| crystal | symmetry | theory | result | experiment |
|---|---|---|---|---|
| intermetallic Hf6GaBi2 | No. 189 | PBEsol with spin–orbit coupling | a-axis resistivity at 300 K 140 μΩ-cm; c-axis resistivity at 300 K 24 μΩ-cm | - |
| famatinite-type Cu3SbSe4 | - | PBEsol with spin–orbit coupling | a-axis resistivity at 300 K 54 μΩ-cm; c-axis resistivity at 300 K 83 μΩ-cm | - |
| shandite-type Pd3Tl2S2 | - | PBEsol with spin–orbit coupling | a-axis resistivity at 300 K 62 μΩ-cm; c-axis resistivity at 300 K 60 μΩ-cm | - |
| aluminum boride (AlB2) | No. 191 | r2SCAN | a-axis resistivity at 300 K 4.2 μΩ-cm; c-axis resistivity at 300 K 3.5 μΩ-cm | - |
| intermetallic LaAuIn | No. 189 | r2SCAN | a-axis resistivity at 300 K 66 μΩ-cm; c-axis resistivity at 300 K 29 μΩ-cm | - |
| CeMg2Si2-type BaPd2As2 | - | r2SCAN | a-axis resistivity at 300 K 23 μΩ-cm; c-axis resistivity at 300 K 48 μΩ-cm | - |
| ruthenium silicide (Ru5Si3) | No. 55 | r2SCAN | a-axis resistivity at 300 K 100 μΩ-cm; ρ (I ∥ b) at 300 K 120 μΩ-cm; c-axis resistivity at 300 K 47 μΩ-cm | - |
| intermetallic Mg3PtAu2 | No. 123 | r2SCAN | a-axis resistivity at 300 K 6.3 μΩ-cm; c-axis resistivity at 300 K 7.7 μΩ-cm | - |
| Gd2CCl | R-3m | PBEsol | a-axis resistivity at 300 K 24 μΩ-cm; c-axis resistivity at 300 K 58 μΩ-cm | - |
| intermetallic YScAu4 | No. 123 | PBEsol with spin–orbit coupling | a-axis resistivity at 300 K 12 μΩ-cm; c-axis resistivity at 300 K 15 μΩ-cm | - |
| intermetallic Zr2Ga3 | No. 43 | r2SCAN | a-axis resistivity at 300 K 43 μΩ-cm; ρ (I ∥ b) at 300 K 63 μΩ-cm; c-axis resistivity at 300 K 27 μΩ-cm | - |
| intermetallic FeNiPt2 | No. 123 | PBEsol | a-axis resistivity at 300 K 4.1 μΩ-cm; c-axis resistivity at 300 K 4.4 μΩ-cm | - |
| zirconium boride (ZrB) | No. 166 | r2SCAN | a-axis resistivity at 300 K 13 μΩ-cm; c-axis resistivity at 300 K 54 μΩ-cm | ZrB (fcc, Fm-3m): resistivity = 30 μΩ cm |
| strontium lanthanum silver silicide (SrLaAgSi3) | No. 69 | r2SCAN | a-axis resistivity at 300 K 70 μΩ-cm; ρ (I ∥ b) at 300 K 150 μΩ-cm; c-axis resistivity at 300 K 58 μΩ-cm | - |
| hafnium nitride (Hf2N) | No. 164 | PBEsol with spin–orbit coupling | a-axis resistivity at 300 K 46 μΩ-cm; c-axis resistivity at 300 K 38 μΩ-cm | - |
| intermetallic CuAgAu2 | No. 123 | PBEsol with spin–orbit coupling | a-axis resistivity at 300 K 3.2 μΩ-cm; c-axis resistivity at 300 K 3.6 μΩ-cm | - |
| Zr2Pd2CuAgIn2 | No. 115 | r2SCAN | a-axis resistivity at 300 K 33 μΩ-cm; c-axis resistivity at 300 K 36 μΩ-cm | - |
| calcium gold indium germanide (Ca3AuIn3Ge2) | No. 189 | PBEsol with spin–orbit coupling | a-axis resistivity at 300 K 24 μΩ-cm; c-axis resistivity at 300 K 23 μΩ-cm | - |
| titanium tantalum boride (TiTaB2) | No. 38 | PBEsol with spin–orbit coupling | a-axis resistivity at 300 K 6.6 μΩ-cm; ρ (I ∥ b) at 300 K 19 μΩ-cm; c-axis resistivity at 300 K 20 μΩ-cm | - |
| barium silicide (BaSi) | No. 63 | r2SCAN | a-axis resistivity at 300 K 130 μΩ-cm; ρ (I ∥ b) at 300 K 160 μΩ-cm; c-axis resistivity at 300 K 34 μΩ-cm | - |
| PtZn3 | I4/mmm | r2SCAN | a-axis resistivity at 300 K 8.5 μΩ-cm; c-axis resistivity at 300 K 16 μΩ-cm | - |
| intermetallic Mg2Rh | No. 139 | r2SCAN | a-axis resistivity at 300 K 7.0 μΩ-cm; c-axis resistivity at 300 K 5.0 μΩ-cm | - |
| zirconium telluride (ZrTe4) | No. 124 | r2SCAN | a-axis resistivity at 300 K 81 μΩ-cm; c-axis resistivity at 300 K 120 μΩ-cm | - |
| intermetallic TiIrPtZn | No. 119 | r2SCAN | a-axis resistivity at 300 K 32 μΩ-cm; c-axis resistivity at 300 K 4.2 μΩ-cm | - |